Computed values

compound & space group & theory & result & measured \\
\hline
Sc4Sb2TeSe & P2/m, no. 10 & r2SCAN & electrons per atom (filled shells, Te 5s) 1.7; band centre from the Fermi level (filled shells, Te 5s) -12.89 eV; electrons per atom (filled shells, Te 5p) 4.7; band centre from the Fermi level (filled shells, Te 5p) -4.51 eV; electrons per atom (filled shells, Se 4p) 4.8; band centre from the Fermi level (filled shells, Se 4p) -4.88 eV & - \\
Ca2Pd3PtSb4 & P-4m2, no. 115 & r2SCAN & width of hyperbolic range 0.00 eV; mean interband ε2 from 800 to 2500 nm 38 & - \\
AmCl3 & P63/m & r2SCAN & shear modulus 20.2 GPa; Young's modulus 51.7 GPa; Poisson ratio 0.28; density 5.73 g/cm³; hydrostatic bulk modulus 37.6 GPa; universal anisotropy index 0.66 & density 5.87 g/cm³ (hexagonal, 298 K) \\
SrCaGe3 & Cmcm, no. 63 & r2SCAN & reflectance (450 nm) 40 %; reflectance (550 nm) 43 %; reflectance (633 nm) 44 %; reflectance (650 nm) 43 % & - \\
Rb3NpSn2Te6 & C2/m, no. 12 & r2SCAN+rVV10 & theoretical band gap with spin-orbit coupling 0.00 eV & - \\
Sr6Cu3P5 & P4_2mc, no. 105 & r2SCAN+rVV10 & electrons per atom (filled shells, Cu 3d) 9.8; band centre from the valence band top (filled shells, Cu 3d) -2.21 eV; electrons per atom (filled shells, P 3p) 4.8; band centre from the valence band top (filled shells, P 3p) -1.55 eV & - \\
Mg2Pd2Al & C2/c, no. 15 & r2SCAN & nearest neighbours (Pd–Al) 2.44 Å; nearest neighbours (Mg–Pd) 2.78 Å & - \\
Y3Pd5Al & Imma & r2SCAN & unscreened plasma energy of free electrons 3.36 eV; least unscreened plasma energy over polarisations 3.19 eV; lowest plasmon 11.14 eV; plasmonic quality −ε1/ε2 at 633 nm 0.33; sunlight absorbed by an opaque piece 41 %; daylight through a 10 nm film 34 % & - \\